First-principles data

cubic diamond (C), Y on a lattice site (YC), charge 0, spin 1/2, about Cs symmetry, nucleus: C with 4 C at 1.50 to 1.56 Å, 2.16 Å from the atom with the most spin, mean of 2 alike by PBEsol on HSE06 geometries → isotropic ¹³C hyperfine coupling a 7.53 MHz, axial ¹³C hyperfine coupling b (A∥ = a + 2b) 1.44 MHz, net spin on the atom (in its Voronoi cell) 0.010 electrons
O vacancy near the interface of orthorhombic HfO2(100) on amorphous SiO2, 0.6 Å from interface 1 in a-SiO2, coordinated by 1 Hf and 1 Si by DFT-r2SCAN (remark: one site in one model; shallow levels aren't counted; the carrier is trapped on other atoms nearby) → stable charge with the Fermi level at the VBM of orthorhombic HfO2 2 e, stable charge with the Fermi level at the CBM of orthorhombic HfO2 -2 e
amorphous 1:3:6 indium-gallium-zinc oxide, Zn atom (bonded to 3 O and 1 H; to 5 O without the defect; 1.73 Å from the defect) at an O vacancy holding one H (charge -1; as H on metal; the missing O was bonded to 1 Ga and 3 Zn; nearest metals Zn at 1.9 Å, Zn at 2.0 Å, Ga at 2.1 Å, Zn at 2.7 Å and Ga at 2.8 Å) by LAK on r2SCAN geometries (remark: such values missed their lab check; a learned potential made the glass; metals trap two of the electrons, and in HSE06 such forms are almost never as stable as charge +1) → quadrupole coupling C_Q of ⁶⁷Zn -21.0 MHz
bare (0001)-oriented β-Si3N4 surface, band of the C-H stretch of CH3 bonded to N (the higher in wavenumber of 2 such; one mode per cell) at the reacting site after the step SiMe3(NMe2) → SiMe3* + NMe2*, cell area 1.5 nm² by rev-vdW-DF2 (remark: the product may have lower forms) → mean length of the stretching bonds 1.103 Å
initially adsorbate-free hexagonal La2O3(0001) bearing 7.5 adsorbed HF per nm², removal of one surface atom as H2O(g), 1.20 nm² surface cell by RPBE//r2SCAN+rVV10 (remark: not checked against measurements; a rebuilt layer, which a real surface needn't reach; an upper bound) → removal energy (at the easiest site found, with any ligands taken from the surface) 1.85 eV
amorphous 2:1:1 indium-gallium-zinc oxide, O atom (bonded to 2 In, 1 Ga and 1 Zn; 2.57 Å from the defect) at an O vacancy holding one H (charge -1; as H on metal; the missing O was bonded to 1 In, 1 Ga and 1 Zn; nearest metals Ga at 1.5 Å, In at 1.9 Å, Zn at 2.4 Å, Ga at 3.4 Å and Ga at 3.6 Å) by DFT-r2SCAN (remark: not checked against measurements; a learned potential made the glass; it may ionize in a larger cell; metals trap two of the electrons, and in HSE06 such forms are almost never as stable as charge +1; without the cell's charged background, about 0.2 eV higher per unit of positive charge; with the core hole its sign may differ) → initial-state O 1s binding-energy shift (relative to its element's mean in the defect-free film) 0.20 eV, initial-state O 1s binding-energy shift (relative to the same atom without the defect) -0.07 eV
monoclinic ZrO2 [P21/c, No. 14], Al–La complex (AlZr–LaZr), charge -1, spin 1/2, about C1 symmetry, nucleus: O with 1 O at 2.12 Å and 3 Zr at 2.13 to 2.17 Å, 2.12 Å from the atom with the most spin by r2SCAN on HSE06 geometries (remark: this charge is never the stable one; in a test radical the isotropic part was over 25% off the all-electron value) → isotropic ¹⁷O hyperfine coupling a -93.7 MHz, axial ¹⁷O hyperfine coupling b (A∥ = a + 2b) -74.7 MHz
CdSe [F-43m, No. 216], stretched along [100], otherwise unconstrained by DFT-r2SCAN (remark: past the first instability in r2SCAN) → stiffness of the softest long-wavelength acoustic wave (at 27.5% tensile strain) -0.5 GPa, stiffness of the softest long-wavelength acoustic wave (at 30% tensile strain) -0.9 GPa, stiffness of the softest long-wavelength acoustic wave (at 32.5% tensile strain) -1.2 GPa, stiffness of the softest long-wavelength acoustic wave (at 35% tensile strain) -1.4 GPa, stiffness of the softest long-wavelength acoustic wave (at 37.5% tensile strain) -3.2 GPa, stiffness of the softest long-wavelength acoustic wave (at 42.5% tensile strain) -9.8 GPa
wurtzite GaN [P63mc, No. 186], Ca–Sc complex (CaGa–ScGa), charge 0, spin 1/2, about C1 symmetry, nucleus: Ga with 4 N at 1.93 to 1.95 Å, 3.36 Å from the atom with the most spin by DFT-HSE06 (remark: the isotropic part lacks core polarization) → principal ⁶⁹Ga hyperfine value (smallest in size) -9.67 MHz, principal ⁶⁹Ga hyperfine value (middle in size) -11.1 MHz, principal ⁶⁹Ga hyperfine value (largest in size) -11.5 MHz
amorphous ZrO2 on amorphous Al2O3, O atom (bonded to 3 Zr at 2.03 to 2.35 Å; 3.6 Å from the defect's centre; 1.7 Å into the amorphous ZrO2 from the interface) at interstitial H (charge -1; 4.0 Å into the amorphous ZrO2 from the interface) in a stack by HSE06 ΔSCF (remark: atoms' shifts narrowly missed their lab check; one small model of the interface; includes a wider rearrangement of the stack) → core-level O 1s binding-energy shift (relative to the same atom without the defect) -0.16 eV
bare Ta(110), ordered monolayer of the phosphonic acid C7H9O3P (R-PO(OH)2 → RPO3H* + ½ H2, R = benzyl), 5.21 molecules per nm², 2 per cell by BEEF-vdW on rev-vdW-DF2 geometries (remark: not checked against measurements) → reaction energy per molecule (from the uncoated surface and the gas, negative if favourable) -2.02 eV, work function of the uncoated surface 5.01 eV
AlNi [Pm-3m, No. 221], Cr substituting for Al (CrAl) by optB86b-vdW on r2SCAN geometries (remark: not checked against measurements) → solution energy (against bulk Cr and bulk Al) 1.83 eV
CH2-bridged OSG (SiCOH) with CH2 at 25% of the bridging sites (modeled as Si32C16O48H32), reaction Si-C + H2S → Si-SH + H-C of one molecule with one Si-C bond, scission of one 1.87 Å bond chosen for its low-lying transition state, with 2 O and 2 C around the attacked silicon and 2 H and 2 Si around the leaving carbon, whose other bonds lie 109°, 110° and 111° from it by r2SCAN+rVV10 (remark: the glass is a bond-switching model) → zero-point correction to the energy of the molecule beside the bond before it reacts (relative to the free gas and the empty glass) 0.06 eV, zero-point correction to the transition-state energy (relative to the free gas and the empty glass) 0.02 eV, zero-point correction to the reaction energy (from the free gas and the empty glass) 0.17 eV
amorphous 2:3:1 indium-gallium-zinc oxide, O atom (bonded to 3 In and 1 Zn; 3.23 Å from the defect) at an O vacancy (charge 0; the missing O was bonded to 1 In and 2 Ga; nearest metals In at 1.6 Å, Ga at 1.8 Å, Ga at 2.1 Å, In at 2.9 Å and In at 3.6 Å) by DFT-r2SCAN (remark: such values missed their lab check; a learned potential made the glass) → quadrupole coupling C_Q of ¹⁷O -1.53 MHz, field-gradient asymmetry η 0.72
4H-SiC(0001), with one OH on each top Si atom, band of the Si-O stretch of OH bonded to Si (mixed with the rock of CH3 bonded to Si; 2 modes per cell) at the reacting site after the step O-H* + SiMe3(NMe2) → O-SiMe3* + HNMe2, 1.0 nm² cell by DFT-PBEsol (remark: an idealized termination; the product may have lower forms) → harmonic wavenumber (intensity-weighted mean) 836 cm-1
bare θ-TaN(0001), ending in Ta, surface Ta atom (bonded to 3 N, and to F of the adsorbate; 0.1 Å above the adsorbate-free surface's top heavy atom; one of 5 alike) beside reacted MoF6 (split into F4Mo (on Ta) and 2 × F (on Ta)), θ = 1.12 nm⁻² by PBEsol ΔSCF on r2SCAN+rVV10 geometries (remark: its lab check passed, but had no case like this; the surface is metastable, as it has a lower form; its calibration, in a metal, may not carry over; other products may be lower) → core-level Ta 4f7/2 binding energy (from the Fermi level, calibrated to one measured line) 23.00 eV
amorphous InZnO_x (In/Zn = 1/3), Zn atom (bonded to 3 O; to 4 O without the defect; 2.02 Å from the defect) at an O vacancy holding one H (charge -1; as H on metal; the missing O was bonded to 3 In and 1 Zn; nearest metals Zn at 1.8 Å, In at 1.9 Å, Zn at 2.0 Å, In at 2.8 Å and In at 3.7 Å) by DFT-r2SCAN (remark: such values missed their lab check; a learned potential made the glass; it may ionize in a larger cell; metals trap two of the electrons, and in HSE06 such forms are almost never as stable as charge +1; includes a lasting rearrangement of the glass) → quadrupole coupling C_Q of ⁶⁷Zn 20.7 MHz, field-gradient asymmetry η 0.77
α-Al2O3 [R-3c], La on Al's site next to Y on Al's site, charge +1, spin 1/2, about C1 symmetry by r2SCAN on HSE06 geometries → net spin on all the Al atoms -0.01 electrons, net spin on all the La atoms 0.04 electrons, net spin on all the O atoms 0.98 electrons, net spin on all the Y atoms -0.01 electrons
adsorbate-free MgO(100), etch step CF4(g) → CF3 (on 1 Mg and 1 O) + F (on 1 Mg), with the surface's Mg-O parted (CF4 breaking its C-F bond), 1.41 nm² surface cell by r2SCAN+rVV10 (remark: not checked against measurements) → adsorption energy before reaction (negative if bound) -0.29 eV, reaction energy (from the separated reactants to the product) -0.65 eV
interstitial Ag in amorphous Al3O3N, +1 charge state, average over supercells by DFT-r2SCAN (remark: not checked against measurements; a learned potential made the glass; a lower path may be missing) → barrier to migrate 10 Å from its lowest site 2.49 eV
polar orthorhombic (Pca21) ZrO2 with Eu on 12.5% of the cation sites and compensating vacancies on 3.12% of the O sites, stress-free, one quasi-random Zr28Eu4O62 cell by DFT-r2SCAN (remark: not checked against measurements; a more distorted form of the stress-free polar phase is lower) → lattice constant a 5.313 Å, lattice constant b 5.125 Å, lattice constant c 5.184 Å
monoclinic HfO2, Ti–vacancy complex (TiHf–VO), charge-state-specific ground-state geometry by DFT-HSE06 (remark: not checked against measurements) → change in formation energy at a hydrostatic volume change of -1.5% (charge +2, Fermi level at the valence band top) -104 meV, change in formation energy at a hydrostatic volume change of +1.5% (charge +2, Fermi level at the valence band top) 69 meV, change in formation energy at -2% biaxial strain in the (001) plane (charge +2, Fermi level at the valence band top) -362 meV, change in formation energy at +2% biaxial strain in the (001) plane (charge +2, Fermi level at the valence band top) 129 meV, change in formation energy at -1% strain under uniaxial stress along [100] (charge +2, Fermi level at the valence band top) -67 meV, change in formation energy at +1% strain under uniaxial stress along [100] (charge +2, Fermi level at the valence band top) 60 meV
(La, P) co-doped monoclinic HfO2 (P21/c) with 6.25% La and 6.25% P on the cation sites, zero stress, one Hf28La2P2O64 special quasirandom structure (SQS) by r2SCAN+rVV10 → mean Bader charge of La 2.15 e, mean Bader charge of Hf 2.72 e, mean Bader charge of P 3.86 e, mean Bader charge of O -1.38 e
gaseous HgI2 in the saturated vapor over solid HgI2, layered, space group P42/nmc, Z = 8 per primitive cell by PBE0-D4//rev-vdW-DF2 (remark: the same calculation in rev-vdW-DF2 missed its lab check on differences between like compounds; melting and decomposition are ignored) → mole fraction (at the temperature where the vapor pressure is 1 Torr) 1